Computed values

At the PET-OMat-S (machine-learned potential) level, rhombohedral ordered ZnSe0.5Te0.5 [No. 160] (R3m order with 50% unlike pairs) shows an energy relative to the R3m ordering with 25% unlike pairs of 1.364 meV atom⁻¹.